Simulation summary

At the rev-vdW-DF2//r2SCAN+rVV10 level, the reaction Sb(CH3)3(g) → Sb(CH3)2* + CH3* (dissociative adsorption) at the two atoms of one dimer (bare As and bare As) on clean GaAs(001)(2×4)-β2 (top dimer, 2.55 nm² surface cell) (remark: r2SCAN+rVV10 missed its lab check on barriers; a higher saddle may lie on the way) shows an energy of the transition state above the separated reactants of 1.78 eV and a reverse barrier height E$_b$,rev of 1.07 eV.
At the level of a mean-field microkinetic model on rev-vdW-DF2 (worse than guessing on published processes), thermal atomic layer deposition of TiSi$_2$ from TiF$_4$ followed by SiH$_4$ on the Si/Ti-terminated (131) surface of C54-TiSi$_2$ (indexed with a < b < c) (doses: 10 Pa for 2 s then 100 Pa for 10 s, with 5 s purges) (remark: this model missed its lab check; some by-products' volatility is assumed; saturation is unsure, as dense layers rebuild the surface; by-products leave only because the model's crowding weakens their binding; self-limited growth) shows a net GPC (Si, 400 °C) of 0.36 atoms/nm² and a net GPC (Ti, 400 °C) of 0.18 atoms/nm².
At the r2SCAN on r2SCAN+rVV10 geometries level, γ-InSe (R3m) doped with As on 3.12% of the Se sites (5.3×10²⁰ cm⁻³) (bulk layered crystal, periodic neutral dopants, site beside 3 In (lower half of its layer, along z), undoped r2SCAN+rVV10 lattice, site symmetry 3m, no SOC) (remark: not checked against measurements) shows a calculated band gap E$_g$ of the undoped host of 0.809 eV.
At the RPBE level, Fe (space group Im$\bar{3}$m, cubic) ((123)[$\bar{1}$$\bar{1}$1] shear loading, all other σ$_{ij}$ = 0) (remark: functionals differ widely for this metal) shows a true shear stress τ at γ = 1.4% of 0.90 GPa, a true shear stress τ at γ = 3.5% of 2.11 GPa, a true shear stress τ at γ = 7% of 3.68 GPa, a true shear stress τ at γ = 10.5% of 4.94 GPa, a true shear stress τ at γ = 12.2% of 5.33 GPa and a true shear stress τ at γ = 14% of 5.40 GPa.
According to HSE06 on r2SCAN geometries, an O atom (bonded to 3 In; 2.49 Å from the defect) at an O vacancy (charge +2; the missing O was bonded to 4 In; nearest metals In at 2.3 Å, In at 2.5 Å, In at 2.7 Å, In at 2.8 Å and Zn at 3.1 Å) in amorphous indium zinc oxide with an atomic In:Zn ratio of 1:1 (remark: such values missed their lab check; a learned potential made the glass; includes a lasting rearrangement of the glass) has a NQCC C_Q for ¹⁷O of 6.37 MHz.
At the r2SCAN ΔSCF on HSE06 geometries level, an N atom (bonded to 4 Ga at 1.93 to 1.98 Å; 3.1 Å from the defect's centre; 6.0 Å into the GaN from the interface at the N face (000-1) of GaN) at an N vacancy (charge +1; 6.0 Å into the GaN from the interface at the N face (000-1) of GaN) in a stack of Si$_3$N$_4$ on polar-face GaN (remark: atoms' shifts narrowly missed their lab check; one small model of the interface) shows a N 1s core-level shift (CLS) from the mean binding energy inside the GaN in the absence of the defect of 0.47 eV.
According to r²SCAN, one impact of a neutral 5 eV Cl atom on Si(100)-2×1 fully covered by Br-Si-Si-Br dimers (θ$_i$ = 0°, b = 0.93 Å from Br at +2.1 Å and 0.70 Å from Si at 0 Å relative to the top, T$_{slab}$ = 0 K, at max force on the projectile) (remark: not checked against measurements; one trajectory, not a mean) has a relative potential energy (reference: substrate at rest, projectile far from the surface) of 2.68 eV.
At the r²SCAN level, Zn_Hf defect near the interface between amorphous HfO$_2$ and the amorphous In$_3$GaZn$_2$O$_8$ beneath it (2.0 Å into amorphous HfO$_2$ from interface 1, site bonded to 8 O, E$_F$ at the VBM of amorphous In$_3$GaZn$_2$O$_8$, vs hcp Zn and hcp Hf) (remark: one site in one model; not converged with the cell's size; not checked against measurements) shows a formation energy, charge state +2 of 8.34 eV.
At the r²SCAN level, a pair made of beryllium at the gallium position and magnesium at the gallium position (BeGa–MgGa) in β-Ga$_2$O$_3$ (ground-state structure at each charge state q) (remark: the pair may not be bound; not checked against measurements) shows a minimum eigenvalue of the elastic dipole tensor P(q = -2), electron chemical potential at the VBM (positive for a defect that expands the host) of -4.9 eV, a middle principal elastic dipole moment at charge -2, Fermi level at VBM (sign convention: positive expands the crystal) of -4.6 eV and a largest principal value of the elastic dipole tensor in charge state -2 with the Fermi level at the VBM (positive for lattice expansion) of -1.9 eV.
According to HSE06 ΔSCF on r2SCAN+rVV10 geometries, a surface N atom (bonded to H and Si, and to W of the adsorbate; level with the adsorbate-free surface's top heavy atom) beside intact adsorbed WF6 on NH$_2$/NH-terminated β-Si$_3$N$_4$(10$\bar{1}$0) with 4.5 NH$_2$ nm⁻² and 4.5 NH nm⁻² (adsorbate coverage of 0.76 per nm²) (remark: its lab check passed, but had no case like this; a bond of the surface opens) has a N 1s binding energy (referenced to the vacuum level of the adsorbate-free surface, calibrated to one measured line) of 402.10 eV and a N 1s binding energy shift relative to the substrate peak of 0.69 eV.
According to GGA-PBEsol, the band of the Al-O stretch of OH bonded to two Al (mixed with the bend of OH bonded to two Al; one mode per cell) at the reacting site after the step O-H* + (O)2HfCl2* → (O)3HfCl* + HCl (earlier: HfCl4 binds at O-H and loses Cl as HCl, then the grafted group loses Cl as HCl to another O-H) on (0001)-oriented α-Al$_2$O$_3$ with a hydroxylated surface (15.3 bridging OH sites/nm²) (cell covering 1.4 square nanometres) (remark: the product may have lower forms) has a mean internuclear distance r of the bonds taking part in the stretch of 1.839 Å.
At the RPBE on r2SCAN+rVV10 geometries level, a short-circuited Rh(111)/Hf$_{0.5}$Zr$_{0.5}$O$_2$(111)/Rh(111) capacitor with the film in the ferroelectric Pca2_1 phase (6 cation planes thick, ordered alloy, fcc Rh strained to fit the film, abrupt single-domain model, polarization counted from cubic fluorite, with 1/2 O removed for each outermost cation at its top interface, polarized away from the top interface) (remark: not checked against measurements) shows a ΔΦ$_{Bn}$ (top interface, vs. stoichiometric interface) of -0.26 eV.
According to HSE06 on r2SCAN geometries, a Ga atom (bonded to 4 O; 1.89 Å from the defect) at an O vacancy (charge +2; the missing O was bonded to 3 Ga; nearest metals Ga at 1.8 Å, Ga at 1.9 Å, Ga at 3.3 Å, Ga at 3.5 Å and Ga at 3.6 Å) in amorphous In-Ga oxide (In:Ga = 1:5) (remark: such values missed their lab check; a learned potential made the glass; includes a lasting rearrangement of the glass) has a ⁷¹Ga QCC (C_Q) of -18.7 MHz.
At the r2SCAN with half a core hole level, an O atom (neighbours Ga at 1.82 Å (which has 4 O), Ga at 1.91 Å (4 O), Ga at 1.92 Å (4 O); 1.84 Å from the defect) at an O vacancy (charge +2; the missing O was bonded to 1 In and 2 Ga; nearest metals Ga at 1.9 Å, Ga at 2.2 Å, In at 2.7 Å, Ga at 3.2 Å and Zn at 3.5 Å) in reduced-density amorphous InGaZnO$_4$ (ρ = 5.24 g cm⁻³) (remark: such values missed their lab check; a learned potential made the glass) shows a defect-induced shift of the same atom's O K-edge onset of -0.63 eV and a shift in the center of gravity of the O K-edge absorption relative to the same atom without the defect of 0.26 eV.
At the rev-vdW-DF2 level, the reaction Al(dmap)Cl* → Al(dmap)* + Cl* on Al/Cu-terminated η2-CuAl(001) (axes b < c < a) (dmap: 1-dimethylamino-2-propoxide) (remark: this method missed its lab check; the saddle has no imaginary mode on a rigid slab) shows a forward barrier E$_a$,fwd, referenced to the adsorbed reactant of 0.42 eV.
According to r²SCAN, Cu substituting for Ni at the Σ5 (310)[001] symmetric tilt grain boundary in fluorite NiSi2 (substituting for Ni 3.0 Å from the boundary plane, one solute atom per 0.92 nm²) (remark: not checked against measurements) has an E$_{seg}$ vs. substitutional solute in bulk NiSi$_2$ (E$_{seg}$ < 0: segregation favored) of -0.14 eV.